Computed values

Within BLYP, TiAgB (Cmcm) (+2.4% biaxial strain in the (100) plane) is found to have an electronic density of states near the Fermi level (within about 0.2 eV) of 0.484 states/eV per atom. Within MGGAC, GaAlSb$_2$ (No. 25) is found to have a calculated minimum vertical band gap of 1.718 eV. AgCuZnAl (No. 216) was studied in DFT (PBEsol), where its ΔE$_f$ equals -0.1 eV atom⁻¹. Nb2MoIr (Fm-3m) was studied in DFT (PBEsol), where its single-crystal elastic constant C44 equals 100.8 GPa, its intraband plasma frequency ω$_p$ (isotropic average) equals 5.452 eV, its bulk resistivity × MFP, directional mean equals 8.047 10⁻¹⁶ Ω m², its Poisson's ratio (Hill) equals 0.330, its polycrystalline longitudinal sound velocity equals 5.622 km/s and its S-wave velocity of the polycrystalline material equals 2.835 km/s. MgSO$_4$ (No. 82) was studied in RPA@r2SCAN, where its ΔE$_f$ equals -2.1 eV atom⁻¹. Experimentally, MgSO4 (phase not stated) has a formation enthalpy of -1311 kJ/mol (298 K). Within HSE06 hybrid DFT, YRh$_2$Sn (No. 139) (+3% shear strain between [110] and [001]) is found to have an electronic density of states near the Fermi level (within about 0.2 eV) of 0.260 states/eV per atom, a mean Fermi speed of 7.646 10⁵ m/s, an elastic strain energy of 3.462 meV/atom and a shear stress τ of 2.121 GPa. YCO (C2/m) was studied in r2SCAN meta-GGA (remark: without LO-TO splitting), where its ω$_{max}$(Γ) equals 1943 cm⁻¹. TaReS$_3$Te (No. 156) was studied in rVV10, where its ΔE$_f$ equals -0.6 eV atom⁻¹. Ti$_2$RuZn (No. 123) was studied in r2SCAN meta-GGA, where its electronic density of states near the Fermi level (within about 0.2 eV) equals 0.396 states/eV per atom and its mean Fermi speed equals 3.326 10⁵ m/s. Within HISS, LuSc3B8 (P6/mmm) is found to have a θ$_D$ from the mean sound velocity of 955.0 K. Ag2Al2STeSe2 (C2) (ε_biax = +1% in the (001) plane, all other strains zero) was studied in r2SCAN meta-GGA, where its minimum optical phonon frequency ω$_{min}$ at the Γ point (imaginary modes negative) equals 30.59 cm⁻¹, its relative permittivity ε$_r$ (electronic contribution, averaged over directions) equals 6.264 and its mean long-wavelength refractive index equals 2.503. CV$_2$ (No. 164) (+2.4% uniaxial strain along [11-20], other dimensions held) was studied in HISS, where its electronic density of states near the Fermi level (within about 0.2 eV) equals 0.254 states/eV per atom, its mean Fermi speed equals 3.075 10⁵ m/s, its elastic strain energy equals 8.676 meV/atom and its uniaxial stress σ (positive in tension) equals 10.97 GPa.